{"compound": "LiSr2CN2Br3", "space_group": "#227", "system": "Sr(Li) defect", "method": "r2SCAN with HSE06 band edges", "remark": "further charges may be stable", "number of unpaired spins in charge state +1": 0.00, "number of unpaired spins in charge state 0": 1}
{"compound": "MgZn3S4", "space_group": "P-43m", "system": "S on Zn's site", "method": "r2SCAN with HSE06 band edges", "number of unpaired spins in charge state +2": 0.00, "number of unpaired spins in charge state +1": 1, "number of unpaired spins in charge state 0": 0.00, "number of unpaired spins in charge state -1": 1, "number of unpaired spins in charge state -2": 0.00}
{"compound": "GaS (gallium(II) sulfide)", "space_group": "#187", "system": "F(S) defect, site 2i at 2/3 1/3 0.15", "method": "r2SCAN+rVV10 with HSE06 band edges", "number of unpaired spins in charge state +1": 0.00, "number of unpaired spins in charge state 0": 1, "number of unpaired spins in charge state -1": 0.00}
{"compound": "Ge2SiS4", "space_group": "#14", "system": "N(S) defect, site 4e at 0.19 0.62 0.71", "method": "r2SCAN+rVV10 with HSE06 band edges", "number of unpaired spins in charge state +1": 0.00, "number of unpaired spins in charge state 0": 1, "number of unpaired spins in charge state -1": 0.00}
{"compound": "ordered Hf0.5Zr0.5O2", "space_group": "#4", "system": "F(O) defect, site 2a at 0.43 0.14 0.37", "method": "r2SCAN with HSE06 band edges", "number of unpaired spins in charge state +1": 0.00, "number of unpaired spins in charge state 0": 1, "number of unpaired spins in charge state -1": 0.00}
{"compound": "cotunnite-type CaH2", "space_group": "Pnma", "system": "Fe on Ca's site", "method": "r2SCAN with HSE06 band edges", "remark": "further charges may be stable", "number of unpaired spins in charge state +4": 0.00, "number of unpaired spins in charge state +2": 0.00, "number of unpaired spins in charge state +1": 1, "number of unpaired spins in charge state -1": 3}
{"compound": "BS2", "space_group": "P21/c", "system": "B vacancy, site 4e at 0.02 0.13 0.25", "method": "r2SCAN+rVV10 with HSE06 band edges", "number of unpaired spins in charge state +1": 0.00, "number of unpaired spins in charge state 0": 1, "number of unpaired spins in charge state -1": 0.00}
{"compound": "BaCa2C2O6F2", "space_group": "#63", "system": "La(Ba) defect", "method": "r2SCAN with HSE06 band edges", "remark": "further charges may be stable", "number of unpaired spins in charge state +1": 0.00, "number of unpaired spins in charge state 0": 1}
{"compound": "Ba3(BO3)P", "space_group": "P63/mmc", "system": "P vacancy", "method": "r2SCAN with HSE06 band edges", "remark": "further charges may be stable", "number of unpaired spins in charge state +2": 1, "number of unpaired spins in charge state +1": 0.00}
{"compound": "Cs3AsS4", "space_group": "Pnma", "system": "As vacancy", "method": "r2SCAN+rVV10 with HSE06 band edges", "number of unpaired spins in charge state +2": 1, "number of unpaired spins in charge state +1": 0.00, "number of unpaired spins in charge state -1": 0.00, "number of unpaired spins in charge state -3": 0.00}
{"compound": "AuOF", "space_group": "#148", "system": "Cl(F) defect", "method": "r2SCAN with HSE06 band edges", "number of unpaired spins in charge state +1": 1, "number of unpaired spins in charge state 0": 0.00}
{"compound": "rock salt magnesium selenide", "space_group": "#225", "system": "Al(Mg) defect", "method": "r2SCAN with HSE06 band edges", "number of unpaired spins in charge state +1": 0.00, "number of unpaired spins in charge state 0": 1}